Calculated properties

[v2-sregTM] rhombohedral Nb₃C₂(0001) (R3̄c), 15.0 Å thick layer: electronic density of states near the Fermi level (within about 0.2 eV) = 0.491 states/eV per atom
[HSE06+D3(BJ)] Hf2TaSSe5 (P3m1), neutral S-on-Se antisite (site 5 of 5), 36-atom cell, from the pure elements (remark: doubtful: it includes the strain energy of another functional's geometry): formation enthalpy = -0.52 eV
[DFT-HSE06] cubic Zn₂HfMg(110) (Fm3̄m), 9.1 Å thick layer: calculated E_gap = 0.00 eV
[DFT-HSE06] rhombohedral AlGa₂Rh₄Y (R3̄m), point defect Al_Rh× (14-fold site), vs. pure elements, 32 atoms/cell (remark: doubtful: it includes the strain energy of another functional's geometry): formation enthalpy = 2.01 eV
[optB88-vdW] tetragonal ordered Ge₀.₁₂₅Si₀.₈₇₅ (P4̄m2), point defect Sn_Ge, 1-in-4 replacement (remark: doubtful: it includes the strain energy of another functional's geometry): substitution energy E_sub = 0.60 eV
[DFT-PBEsol] orthorhombic IrTiGe(001) (Pnma), 14.7 Å thick layer: electronic density of states near the Fermi level (within about 0.2 eV) = 0.771 states/eV per atom
[DFT-HSE06] cubic Ni₂ZrSc(110) (Fm3̄m), 8.9 Å thick layer: calculated E_gap = 0.00 eV
[r2SCAN+SOC] tetragonal AuPd₄Sc₅ (P4/mmm), point defect V_Sc× (site 2 of 3), supercell size: 40 atoms: electronic density of states near the Fermi level (within about 0.4 eV) = 0.644 states/eV per atom
[DFT (LDA)] monoclinic Zn₈Co₄Hf (C2/m): electronic density of states near the Fermi level (within about 0.4 eV) = 0.775 states/eV per atom, spin polarization near the Fermi level = -29.15 %, max. atomic spin moment m_s = 0.909 Bohr magnetons
[DFT-PBEsol] niobium gallium carbide MAX phase, point defect Sn_Ga, 1-in-8 replacement: substitution energy E_sub = 0.30 eV
[DFT (LDA)] MnNi2S6 (C2/m), sheet, 1 layer: vacuum work function = 5.87 eV
[DFT-PBEsol] monoclinic NbTaAsP (Cm): electronic density of states near the Fermi level (within about 0.4 eV) = 0.220 states/eV per atom, mixing energy relative to Nb₂AsP and Ta₂AsP in the Cm structure = -0.553 meV/atom